First-principles data

amorphous InGaO_x (In/Ga = 1/5), O atom (bonded to 3 Ga; 2.30 Å from the defect) at interstitial H (charge -1; as H on metal; nearest metals Ga at 1.7 Å, Ga at 1.8 Å, Ga at 2.7 Å, Ga at 3.2 Å and Ga at 3.2 Å) / LAK on r2SCAN geometries (remark: such values missed their lab check; a learned potential made the glass; usually not the lowest form at this charge) / electric quadrupole coupling constant C_Q of the O-17 nucleus: 5.35 MHz
a-InGaZnO (In:Ga:Zn = 2:3:1), O atom (neighbours Ga at 1.85 Å (which has 5 O), Ga at 1.89 Å (5 O), Zn at 2.18 Å (4 O); 2.87 Å from the defect) at an O vacancy holding one H (charge -1; as H on metal; the missing O was bonded to 1 In, 1 Ga and 1 Zn; nearest metals In at 1.8 Å, Zn at 2.1 Å, Ga at 2.3 Å, In at 3.2 Å and In at 3.3 Å) / DFT-r2SCAN (remark: such values missed their lab check; a learned potential made the glass; it may ionize in a larger cell; metals trap two of the electrons, and in HSE06 such forms are almost never as stable as charge +1; includes a lasting rearrangement of the glass) / electric quadrupole coupling constant C_Q of the O-17 nucleus: 6.12 MHz / quadrupolar asymmetry: 0.55
amorphous Ga-Zn oxide (Ga:Zn = 1:2), O atom (bonded to 1 Ga and 2 Zn; to 2 Ga and 2 Zn without the defect; 2.06 Å from the defect) at an O vacancy holding one H (charge +1; as H on metal; the missing O was bonded to 1 Ga and 3 Zn; nearest metals Ga at 1.8 Å, Zn at 2.3 Å, Zn at 2.4 Å, Zn at 2.5 Å and Zn at 3.6 Å) / DFT-r2SCAN (remark: such values missed their lab check; a learned potential made the glass) / electric quadrupole coupling constant C_Q of the O-17 nucleus: 5.30 MHz / quadrupolar asymmetry: 0.71
amorphous In-Zn oxide (In:Zn = 5:1), O atom (bonded to 4 In; 3.42 Å from the defect) at an O vacancy (charge +2; the missing O was bonded to 4 In; nearest metals In at 1.8 Å, In at 2.4 Å, In at 2.9 Å, In at 3.0 Å and Zn at 3.2 Å) / LAK on r2SCAN geometries (remark: such values missed their lab check; a learned potential made the glass) / electric quadrupole coupling constant C_Q of the O-17 nucleus: 2.85 MHz